Computed values

La2LuScO6 (Pm) was studied in PBEsol, where its cell parameter a equals 6.226 Å, its lattice parameter b equals 4.005 Å and its cell length c equals 6.650 Å.

The point defect Sn_Al in AlO4Ta (I41md) (substituted fraction x = 1/6) was studied in PBE, where its cell parameter a equals 6.571 Å, its cell length c equals 6.067 Å, its average distance from the dopant site to its 6 nearest neighbors equals 2.093 Å and its volume change per atom equals 2.933 %.